First-principles data

| crystal | symmetry | case | method | remark | excess energy over the bulk crystal (0 K) [eV/atom] | excess energy per nominal surface area (0 K) [J/m²] |
|---|---|---|---|---|---|---|
| Pt | Fm-3m, #225 | freestanding 1.13-nm-thick (111)-oriented thin film, 5 atomic layers | RPBE on rescaled PBEsol geometries | not checked against measurements | 0.223 | 1.30 |
| Co | Fm-3m | free-standing 0.48 nm diameter [100] nanowire, 6 atoms per repeat | RPBE on rescaled PBEsol geometries | not checked against measurements | 1.347 | 2.37 |